Compound, Case, Functional, Number of nitrogen vacancies remaining, Number of oxygen vacancies remaining, Number of silicon vacancies remaining, Final N_int + N_off-site + N_antisite, Number of atoms that replaced another atom of the same element, Final PKA displacement [Å]
Si2N2O (disilicon dinitride oxide), "knocked-on oxygen atom, sinoite-type, c < b < a setting, 2-coordinated by Si, 200-atom cell, T = 0 K, PKA aimed ~3° off a bond axis, towards the bonded neighbour, 3° from the closest bond direction, 84° from c, passing 0.1 Å from the Si atom 1.6 Å ahead, one run, E_PKA = 51.4 eV", r2SCAN molecular dynamics, 0.00, 1, 1, 7, 0.00, 3.6